First-principles data

A Si dangling bond (backed by two Si and one Ge, a model of the Pb1 centre) near the interface of SiO2 on Si0.75Ge0.25(001) strained to Si (1.0 Å into the Si0.75Ge0.25 from interface 1, total charge 0, reaction: Si-H → bare Si + H on a nearby anion) was studied in HSE06 + transition-state theory with a kT/h prefactor (remark: one path at one site in one model; this method missed its lab check), where its log10(k_forward [s⁻¹]), ZPE included, at 125 °C equals -21.9, its log10(k_forward [s⁻¹]), ZPE included, at 400 °C equals -7.4, its log10(k_reverse [s⁻¹]) at 125 °C, incl. ZPE equals 9.9 and its log10(k_reverse [s⁻¹]) at 400 °C, incl. ZPE equals 11.3.
Within LC-ωPBE + transition-state theory with a kT/h prefactor, C_2O≡Si• near the interface of SiO2 on 3C-SiC(001) (0.7 Å into the 3C-SiC from interface 1, total charge 0, reaction: Si• + H2 → Si-H + H) (remark: one path at one site in one model; the same calculation in HSE06 missed its lab check) is found to have a log10(k_forward [s⁻¹]), ZPE included, at 125 °C of 5.6 and a log10(k_forward [s⁻¹]), ZPE included, at 400 °C of 8.8.